DFT results

formula & symmetry & case & theory & remark & result & measured \\
\hline
ordered BaZr$_{0.5}$Ti$_{0.5}$O$_3$ & P4/mmm, #123 & +2% equibiaxial strain in (001) & DFT (PBE) & - & m$_e$* 0.66 m0 & - \\
Hf2CN & C2/m & C2/m order & DFT (PBE) & - & unit-cell parameter a 16.62 Å; b-axis lattice constant 3.203 Å; lattice constant c 5.513 Å; mass per unit volume 13.00 g/cm3; average nearest-neighbour interatomic distance 2.294 Å; lattice angle β of the conventional cell 90.02 ° & - \\
Ti$_3$Nb$_3$C$_4$ & P3m1, #156 & - & DFT-LDA & - & atomic volume 12.2 Å^3/atom & - \\
PbSi$_3$C & C2/m, #12 & pressure: 2 GPa & DFT-LDA & - & calculated bandgap energy 0.00 eV & - \\
ordered InAl$_{0.5}$Ga$_{0.5}$Te$_3$ & P1, #1 & - & GW (G0W0@PBE) & - & calculated minimum direct energy gap 1.304 eV & - \\
TaNbO$_5$ & I4mm, #107 & - & DFT (PBEsol) & - & unit-cell parameter a 5.231 Å; lattice constant c 9.584 Å; mass per unit volume 4.480 g/cm3; average nearest-neighbour interatomic distance 1.899 Å & - \\
cubic SrSnO$_3$ & - & - & PBEsol+D3(BJ) & - & ΔE relative to Imma 46.92 meV per atom & - \\
CuAl$_2$ & Amm2, #38 & pressure: 1.5 GPa & DFT (PBEsol) & - & unit-cell parameter a 3.985 Å; b-axis lattice constant 2.641 Å; lattice constant c 18.20 Å; mass per unit volume 4.076 g/cm3; average nearest-neighbour interatomic distance 2.528 Å; mean distance between the Al site and its first-shell neighbors 2.741 Å & CuAl2 (θ, I4/mcm) at ambient pressure: density 4.36 g/cm³ \\
hexagonal CsMgCl$_3$ & P6$_3$/mmc, #194 & -3% equibiaxial strain in (0001) & DFT-LDA & without LO-TO splitting & highest optical phonon frequency at Γ 427 cm^-1 & - \\
Mn$_2$ReCSn & P4/mmm, #123 & +0.5% equibiaxial strain in (001) & DFT (PBE) & - & density of states N(E) averaged over approximately E$_F$ ± 0.2 eV 0.589 states/eV per atom; spin polarisation in the vicinity of the Fermi level -22.61 %; largest atomic spin magnetic moment 1.384 μ_B & - \\
ordered Ba$_{0.5}$Sr$_{0.5}$HfO$_3$ & P4/mmm, #123 & applied [110]–[001] shear of +2.4% & r2SCAN meta-GGA & - & strain energy 2.391 meV per atom; stress in shear 2.266 GPa & - \\
In4AlP5 & R3m & - & PET-OMat-S (machine-learned potential) & - & atomic volume 25.2 Å^3/atom & - \\